Computed values

Compound & Symmetry & Case & Method & Remark & Result \\
\hline
beta-Ga2O3 & C2/m & Hf on Ga's site next to interstitial O, charge 0, spin 1/2, on the Ga site with 6 O at a mean 2.00 Å, about C1 symmetry, nucleus: Ga with 6 O at 1.86 to 2.19 Å, 3.34 Å from the atom with the most spin & PBEsol on HSE06 geometries & this charge is never the stable one & ⁶⁹Ga quadrupolar coupling constant C$_{Q}$ -24.3 MHz; spin-up minus spin-down electron count in the atom's Voronoi cell -0.001 electrons \\
gaseous GaH2(PH3) & - & name: dihydrido(phosphine)gallium & G0W0@ωB97X-D3(BJ)//ωB97X-D3(BJ) & not checked against measurements & binding energy of occupied level 1, counted from the highest, with levels of like energy grouped 6.7 eV; binding energy of occupied level 2, counted from the highest, with levels of like energy grouped 10.3 eV; binding energy of occupied level 3, counted from the highest, with levels of like energy grouped 10.7 eV; binding energy of occupied level 4, counted from the highest, with levels of like energy grouped 11.0 eV; binding energy of occupied level 5, counted from the highest, with levels of like energy grouped 11.2 eV; binding energy of occupied level 6, counted from the highest, with levels of like energy grouped 14.6 eV \\
amorphous In-Ga-Zn oxide (In:Ga:Zn = 2:1:3) & - & Zn atom (bonded to 4 O; 3.89 Å from the defect) at an O vacancy (charge 0; the missing O was bonded to 1 In, 1 Ga and 2 Zn; nearest metals Zn at 1.6 Å, Zn at 1.6 Å, In at 2.0 Å, Ga at 2.3 Å and Zn at 3.3 Å) & HSE06 on r²SCAN geometries & such values missed their lab check; a learned potential made the glass & ⁶⁷Zn quadrupolar coupling constant C_Q 16.3 MHz \\
interstitial H near the SiO$_{2}$/Si$_{0.5}$Ge$_{0.5}$(001) interface, with Si$_{0.5}$Ge$_{0.5}$ strained to match Si & - & 5.4 Å into the amorphous SiO2 from interface 1, bonded to 1 O at charge +1, bonded to 1 Si at charge -1 & HSE & one site in one model; shallow levels aren't counted; its depth differs with its charge & thermodynamically stable charge state for E$_{F}$ at the Si$_{0.5}$Ge$_{0.5}$ valence band maximum 1 e; charge state with the lowest formation energy for E$_{F}$ at the CBM of Si$_{0.5}$Ge$_{0.5}$ -1 e \\